Computed values

With DFT-r2SCAN, we obtain for substitutional Zn on the Si site in Ti3SiC2 (space group P63/mmc) (remark: not checked against measurements) a solution energy of Zn relative to bulk Zn and bulk Si of 0.62 eV.